Simulation summary

[r2SCAN] β-MoSi2 in P6_222: theoretical E_gap = 0.16 eV